First-principles data

formula & symmetry & case & method & remark & ΔE_sub [eV] \\
\hline
Ru2Al3 & I4/mmm & vanadium at the Ru position, sublattice concentration 1/10 & r2SCAN-L & doubtful: it includes the strain energy of another functional's geometry & 1.13 \\
Ag3PS4 (silver thiophosphate) & Pmn21 & Sb at the P position, sublattice concentration 1/4 & GGA-PBEsol & - & 0.88 \\
La2PdZnAs2O2 & P-4m2 & Se at the As position, sublattice concentration 1/8 & HSE & - & -1.22 \\
Cu2CdGeSe2Te2 & Fmm2 & Br substituting for Te, 1 in 8 & HSE & doubtful: a missing or small moment may come from starting with too little spin, or none & 0.32 \\
NbO & Pm-3m & Ce substituting for Nb, 1 in 12 & PET-OMat-S (machine-learned potential) & - & -0.05 \\
Mn2SnS4 & Cmmm & N at the S position (5-fold site), sublattice concentration 1/16 & HSE & doubtful: it includes the strain energy of another functional's geometry & 3.57 \\
Bi4Si3O12 (bismuth orthosilicate) & I-43d & Sb at the Bi position, sublattice concentration 1/8 & rSCAN & doubtful: it includes the strain energy of another functional's geometry & 0.07 \\
2H-copper aluminum oxide & - & Te at the Al position, sublattice concentration 1/8 & HSE & doubtful: it includes the strain energy of another functional's geometry & 11.49 \\
Zr4CN3 & P-1 & P substituting for C, 1 in 4 & PET-OMAD-S (machine-learned potential) & - & 1.07 \\
Mg3Pt3Zn2 & P63/mcm & Hg substituting for Zn, 1 in 8 & r²SCAN & - & 0.99 \\
Rb3KAu2Sb2 & Pm & Cs at the Rb position (site 1 of 3), sublattice concentration 1/12 & HSE & - & 0.00 \\
Sc2CoSiGe & C2/m & Hf at the Sc position (6-fold site), sublattice concentration 1/12 & r²SCAN & - & 0.36 \\
cubic perovskite strontium ferrate(IV) & Pm-3m & Ba at the Sr position, sublattice concentration 1/7 & r²SCAN & - & 0.53 \\
ScAuSnS2Se & Cmcm & Pb at the Au position, sublattice concentration 1/6 & GGA-PBEsol & doubtful & 0.39 \\
Y9In3O2 & P-3m1 & Cd at the In position (site 1 of 2), sublattice concentration 1/6 & HSE & - & 0.60 \\
Cd3Zn5S5Se3 & Cm & P substituting for Se (next to 2 Cd and 2 Zn), 1 in 6 & N12 & doubtful: it includes the strain energy of another functional's geometry & 1.89 \\
orthorhombic silicon diselenide & Ibam & Ir at the Si position, sublattice concentration 1/12 & rVV10 & - & 2.14 \\
vacancy-ordered double perovskite cesium tellurium bromide & Fm-3m & O at the Br position, sublattice concentration 1/24 & SevenNet-0+D3(BJ) (machine-learned potential) & - & 0.59 \\
HfPd9Zn2 & P4/mmm & Pt at the Pd position (site 2 of 4), sublattice concentration 1/36 & GGA-PBEsol & - & -0.02 \\
Al3PAsSb & C2221 & Sn at the Al position (next to 2 P and 2 Sb), sublattice concentration 1/12 & r²SCAN & - & 1.78 \\
YPtPdIn & P63mc & Ti at the Y position, sublattice concentration 1/8 & PET-MAD-S 1.6 (machine-learned potential) & - & 1.70 \\
monoclinic ZrO2 & P21/c & Gd substituting for Zr, 1 in 8 & MACE-MPA-0 (machine-learned potential) & - & 1.42 \\
Ba2ZrRuO6 & I4/mmm & N at the O position, sublattice concentration 1/18 & SevenNet-0 (machine-learned potential) & - & 3.59 \\
InAlO2 & R-3m & Ge at the Al position, sublattice concentration 1/7 & r²SCAN & doubtful: two programs disagree under PBEsol & 4.36 \\